At the DFT-r2SCAN level, the (10-116) surface of SrLa2Y5NiBi6S2 (space group R3m) (remark: on the Ni side of (1 0 −1 16), next to Ni) shows a barrier to splitting adsorbed H2 in r2SCAN of 0.06 eV, a transition-state energy for splitting H2 in r2SCAN of -0.61 eV and an energy of H2's fragments side by side in r2SCAN of -0.65 eV.
At the DFT-PBEsol level, KLiAu (space group P4/nmm) shows a shear modulus of 7 GPa and a Young's modulus of 18 GPa.
According to r²SCAN+rVV10, the (010) surface of B3AsP2 (space group Cc) has an ionization potential of 5.6 eV.
At the HSE06+D3 level, InAsSe3 (space group Cmc2_1) shows a calculated least direct gap of 1.67 eV, a calculated band gap with spin-orbit coupling of 1.04 eV, a density of 6.08 g/cm³ and an energy above competing phases of -12 meV/atom.
At the DFT-r2SCAN level, AlAsS4 (space group P-42c) shows a net magnetic moment of 0.0 μB per atom.
According to DFT-HSE06, ordered Ga0.75Al0.25Sb (space group P-43m) has a calculated least direct gap of 1.09 eV.
According to HSE06+D3, W2PO8F (space group C2) has a volume of 14 Å³ per atom.
At the r²SCAN+U level, NiPtO3 (space group R-3) shows a net magnetic moment of 0.0 μB per atom.